DFT results

When ordered GeSe<sub>0.25</sub>S<sub>0.75</sub> (Pm, monoclinic) is calculated with PBEsol, the length of lattice vector a is 3.866 angstrom, the b-axis lattice constant is 3.808 angstrom, the unit-cell edge length c is 10.83 angstrom, the crystal density is 4.853 g/cm³, the average nearest-neighbour interatomic distance is 2.546 angstrom and the average bond length from S to its 6 closest atoms is 2.711 angstrom.

When MoV<sub>2</sub>Ge<sub>6</sub> (C222, orthorhombic) is calculated with r2SCAN, the density of electronic states g(E) within roughly 0.4 eV on either side of the Fermi level is 0.454 states/eV per atom.

We ran vdW-DF3-opt1 on a gallium-for-aluminum substitution (10-fold site) in AlLa (Cmcm, orthorhombic) (1 in 16) and found that its density of electronic states g(E) within roughly 0.4 eV on either side of the Fermi level is 0.725 states/eV per atom.

We ran r²SCAN+rVV10 on a copper-for-iron substitution (next to 8 Fe) in D03 AlFe<sub>3</sub> (1 in 24) (remark: doubtful: it includes the strain energy of another functional's geometry) and found that its substitution energy E<sub>sub</sub> is 0.6 eV.

When the (010) face of CuAuF<sub>6</sub> (P2<sub>1</sub>/c, monoclinic) (5.5 Å film) is calculated with SevenNet-0 (machine-learned potential), the E<sub>surf</sub> is 0.3 J/m2.

When a phosphorus-for-sulfur substitution (site 2 of 5) in ordered Mg<sub>0.2</sub>Cd<sub>0.8</sub>S (Cm, monoclinic) (1 in 15) is calculated with HSE06 (remark: doubtful), the theoretical widest gap in the density of states around E<sub>F</sub> is 1.238 eV and the net μ<sub>spin</sub> per cell is 1 μ_B.

When Zn5S4Te (I-4) is calculated with PBEsol (remark: without LO-TO splitting), the top zone-centre optical mode is 326 cm⁻¹.

When the (10-10) face of Ni<sub>4</sub>Sc<sub>3</sub>Y (R-3m, rhombohedral) (3.8 Å film) is calculated with r²SCAN+rVV10 (remark: doubtful: it includes the strain energy of another functional's geometry), the E<sub>surf</sub> is 1.6 J/m2.

When the (100) surface of SrCa2Cu9 (C2/m) (4.2 Å film) is calculated with PET-MAD-S 1.6 (machine-learned potential), the E<sub>surf</sub> is 1.1 J/m2.

We ran PBEsol on a cadmium-for-niobium substitution (3-fold site) in AlNb<sub>4</sub>C<sub>3</sub> MAX phase (4.17% Cd) and found that its density of electronic states g(E) within roughly 0.4 eV on either side of the Fermi level is 0.292 states/eV per atom.

We ran HSE06 on an iridium-for-rhodium substitution in RhNaK<sub>2</sub>F<sub>6</sub> (Fm-3m, cubic) (1 in 4) and found that its theoretical widest gap in the density of states around E<sub>F</sub> is 3.648 eV and its theoretical electronic gap between occupied and empty levels is 3.648 eV.

We ran r2SCAN on ordered Hg<sub>0.4</sub>Zn<sub>0.6</sub>S<sub>0.6</sub>Se<sub>0.4</sub> (R3m, rhombohedral) and found that its theoretical widest gap in the density of states around E<sub>F</sub> is 0.369 eV and its theoretical electronic gap between occupied and empty levels is 0.369 eV.

We ran HSE06 on TaZrC<sub>2</sub> (P4/nmm, tetragonal) and found that its theoretical energy band gap is 0.0 eV.

When an antimony-for-nitrogen substitution (next to 1 P) in wurtzite-derived Zn<sub>2</sub>PN<sub>3</sub> (1 in 18) is calculated with r²SCAN+D3(BJ), the substitution energy E<sub>sub</sub> is 6.1 eV.

We ran v2-sregTM on Ni<sub>7</sub>Pt<sub>3</sub>Fe<sub>4</sub> (P4/mmm, tetragonal) and found that its density of electronic states g(E) within roughly 0.4 eV on either side of the Fermi level is 0.948 states/eV per atom, its near-E<sub>F</sub> spin polarization is -52.15 % and its max. atomic spin moment m<sub>s</sub> is 2.769 μ_B.

We ran PBEsol on B substituting for N in Co3CuN (Pm-3m) (1 in 8) and found that its substitution energy E<sub>sub</sub> is 1.1 eV.

When a bromine-for-sulfur substitution (next to 5 Ag) in Ag<sub>5</sub>LaBa<sub>2</sub>S<sub>6</sub> (C2/m, monoclinic) (1 in 12) is calculated with PBEsol (remark: doubtful: it relaxed to a cell whose proportions differ from the given one's by over 8%), the substitution energy E<sub>sub</sub> is 0.8 eV.

When a neutral germanium-on-zinc antisite (site 3 of 3) in Zn<sub>5</sub>Ir<sub>6</sub>Ge (Cmmm, orthorhombic) (36-atom cell) is calculated with MS-PBEl, the density of electronic states g(E) within roughly 0.4 eV on either side of the Fermi level is 0.365 states/eV per atom.

We ran PET-MAD-S 1.6 (machine-learned potential) on La4InGa3 (R-3m) and found that its stiffness matrix element C44 is 9.88 GPa, its Hill-averaged Poisson ratio is 0.394, its polycrystalline P-wave velocity is 3.076 km/s, its v<sub>t</sub> (polycrystal) is 1.289 km/s and its elastic-constant Debye temperature T<sub>D</sub> is 143.6 K.

We ran BEEF-vdW on a neutral Al vacancy (site 2 of 5) in Ni2CuAl5 (R3m) (32-atom cell, from the pure elements) (remark: doubtful: it includes the strain energy of another functional's geometry) and found that its defect formation energy is 0.8 eV.

We ran r2SCAN on a neutral missing platinum atom (site 1 of 4) in GaPt<sub>9</sub>Hf<sub>2</sub> (P4/mmm, tetragonal) (24-atom cell) and found that its mean outward relaxation of the nearest neighbours around the defect is -0.035 angstrom and its maximum host-atom displacement is 0.066 angstrom.

We ran r2SCAN on ZrMoN2 (P31m) and found that its formation energy from the elements is -1.2 eV/atom.

When the (11-20) face of rhombohedral BiBaO<sub>3</sub> (R-3, rhombohedral) (9.3 Å film) is calculated with MACE-MPA-0 (machine-learned potential), the E<sub>surf</sub> is 0.5 J/m2.

When Mo substituting for Cr (next to 3 Al and 9 Cr) in Cr5Al8 (R3m) (1 in 10) is calculated with r2SCAN (remark: doubtful), the density of electronic states g(E) within roughly 0.4 eV on either side of the Fermi level is 0.579 states/eV per atom, the near-E<sub>F</sub> spin polarization is -7.96 %, the net μ<sub>spin</sub> per cell is 6.595 μ_B and the max. atomic spin moment m<sub>s</sub> is 2.749 μ_B.